Computed values

- monoclinic ZrO2, nearest-neighbor Nb_Zr–Sc_Zr pair, charge-state-specific ground-state geometry: DD-r2SCAN (remark: the pair may not be bound; the supercell may bias an open shell's anisotropy; not checked against measurements) lowest eigenvalue of the elastic dipole tensor in charge state -2, with the Fermi level at the VBM (positive for lattice expansion) -1.5 eV, second-largest principal value of the elastic dipole tensor Pij at q = -2 with the Fermi level at the valence band edge (positive sign for expansion) 0.0 eV, most positive principal value of the elastic dipole tensor for charge state -2, Fermi level pinned at the VBM (positive for an expansive defect) 9.0 eV